DFT results

Task: estimate the DFT-HSE06 result for Ac4Cu2Ag2O4SeS3 in Fmm2.
Answer: energy of mixing ΔE_mix (reference states: Ac₄Cu₄O₄SeS₃ and Ac₄Ag₄O₄SeS₃, both in space group I4mm) 18.48 meV atom⁻¹